{"formula": "NiAl2Cu3O6", "sg": "C2/m", "xc": "r²SCAN", "average distance from Ni to its 6 nearest neighbors [Å]": 2.004, "average distance from Al to its 6 nearest neighbors [Å]": 1.903}